Simulation summary

compound; space group; theory; result
CeSr₂Cs₃Se₆; #12; HSE06; calculated bandgap 0.0 eV
Pt₂RhMg₆; #164; r2SCAN; E_form -0.6 eV atom⁻¹
Al₁₆Ir₃Sc₄; #123; r2SCAN; "shear modulus of elasticity 63.7 GPa; Young's modulus 160 GPa; ν 0.26; ρ 4.99 g/cm^3; bulk modulus (K) 110 GPa; universal anisotropy factor A_U 0.44"
ZrSrNa₂Cl₈; #10; r2SCAN+rVV10; average electron effective mass 6.20 mₑ
C₉H₇BrCl₃N₃; #4; r2SCAN+rVV10 shifted to the HSE06 gap; "refractive index in the long-wavelength limit 1.83; optical dielectric constant 3.34; index of refraction n for 589 nm light 1.88; static electronic birefringence 0.333; double refraction for 589 nm light 0.393; V-number 18"
Ti5Ga4; P63/mcm; r2SCAN; "3d orbital population per Ti atom (occupied states) 2.9; centre of gravity of the occupied Ti 3d states with respect to the Fermi energy -1.36 eV; 4s orbital population per Ga atom (occupied states) 1.2; centre of gravity of the occupied Ga 4s states with respect to the Fermi energy -6.53 eV; 4p orbital population per Ga atom (occupied states) 2.5; centre of gravity of the occupied Ga 4p states with respect to the Fermi energy -2.53 eV"
CdAg₂IBr₃; #1; r2SCAN + SOC; r2SCAN+SOC band gap 2.00 eV
CeEuPt2Ge4; Amm2; r2SCAN; "4p orbital population per Ge atom (occupied states) 2.7; centre of gravity of the occupied Ge 4p states with respect to the Fermi energy -3.43 eV"
Re₂MnK₃O₉; #164; r2SCAN+U; "local magnetic moment on Mn 4.16 μB; local magnetic moment on Re -0.16 μB"
GaPt₅Mg₄; #123; r2SCAN; compression modulus 145 GPa
AgCaSr; #62; r2SCAN; "mean Bader basin volume V_Bader of Sr 25.5 Å^3; mean Bader basin volume V_Bader of Ca 19.8 Å^3; mean Bader basin volume V_Bader of Ag 56.5 Å^3"
C₈H₆N₂; #19; r2SCAN+rVV10; "2p orbital population per C atom (occupied states) 2.8; normalized first moment of the occupied C 2p projected density of states about the VBM -4.92 eV; 1s orbital population per H atom (occupied states) 0.7; normalized first moment of the occupied H 1s projected density of states about the VBM -5.77 eV; 2p orbital population per N atom (occupied states) 3.5; normalized first moment of the occupied N 2p projected density of states about the VBM -3.65 eV"
CoCuS₂; #166; r2SCAN; "ratio of bulk to shear moduli (K/G) 2.85; v_l 5.75 km/s; transverse wave speed c_T 2.81 km/s; v_m 3.16 km/s; Debye temperature T_D 373 K; minimum lattice thermal conductivity κ_min 0.99 W m-1 K-1"
MnNa₆Te₄; #186; r2SCAN+rVV10 shifted to the HSE06 gap; "calculated E_onset − E_g 0.10 eV; direct absorption onset at α = 10 μm⁻¹ 3.31 eV; direct optical absorption coefficient α at λ = 589 nm 0.00 per μm; limiting efficiency of a 0.5-micrometre-thick solar cell based on the direct absorption spectrum 8.9 %"
RhNiFeTi; #47; r2SCAN; V/N 13 A^3/atom
LaYIr; C2/m; r2SCAN; "reflectivity (450 nm) 45 %; reflectivity (550 nm) 39 %; reflectivity (633 nm) 45 %; reflectivity (650 nm) 46 %"
Sc₆C₂SeS₃; #12; r2SCAN; "average partial charge on scandium by Bader partitioning 1.71 e; average partial charge on carbon by Bader partitioning -2.25 e; average partial charge on selenium by Bader partitioning -1.38 e; average partial charge on sulfur by Bader partitioning -1.46 e"
CeAgKBr₆; #163; r2SCAN+rVV10; "3p orbital population per K atom (occupied states) 6.0; normalized first moment of the occupied K 3p projected density of states about the VBM -12.38 eV; 4d orbital population per Ag atom (occupied states) 9.9; normalized first moment of the occupied Ag 4d projected density of states about the VBM -1.95 eV; 5d orbital population per Ce atom (occupied states) 2.0; 4f orbital population per Ce atom (occupied states) 1.0"
ZrLa₂S₅; #62; r2SCAN; "m_h* along c 0.45 mₑ; hole effective mass along b 0.58 mₑ; hole eff. mass (a direction) 1.2 mₑ"
AcAsS₃; #33; r2SCAN+rVV10; "6d orbital population per Ac atom (occupied states) 1.7; 5f orbital population per Ac atom (occupied states) 0.4; normalized first moment of the occupied Ac 5f projected density of states about the VBM -2.82 eV; 4s orbital population per As atom (occupied states) 1.8; normalized first moment of the occupied As 4s projected density of states about the VBM -10.37 eV; 4p orbital population per As atom (occupied states) 2.7"
BiCu₂La₅; #140; r2SCAN; net spin magnetic moment including spin–orbit interaction 0.64 μB per formula unit
MgFeTiO4; P4122; r2SCAN+U; "elastic stiffness C11 272 GPa; elastic stiffness C12 94.0 GPa; elastic stiffness C13 138 GPa; elastic stiffness C33 195 GPa; elastic stiffness C44 92.0 GPa; elastic stiffness C66 47.9 GPa"
ZnPt₆Ba₂B; #166; r2SCAN; "5p orbital population per Ba atom (occupied states) 6.0; centre of gravity of the occupied Ba 5p states with respect to the Fermi energy -13.01 eV; 5d orbital population per Pt atom (occupied states) 9.2; centre of gravity of the occupied Pt 5d states with respect to the Fermi energy -2.93 eV; 3d orbital population per Zn atom (occupied states) 10; centre of gravity of the occupied Zn 3d states with respect to the Fermi energy -7.06 eV"
PaYCs₂Se₄; #10; r2SCAN+rVV10; "plasma energy 0.77 eV; root-mean-square Fermi velocity 1.14 ×10⁵ m/s; interconnect figure of merit ρλ 140 ×10⁻¹⁶ Ω m²; plasma frequency along the direction where it is lowest 0.35 eV; plasma frequency along the direction where it is highest 1.00 eV; resistivity × MFP along the best axis 86.9 ×10⁻¹⁶ Ω m²"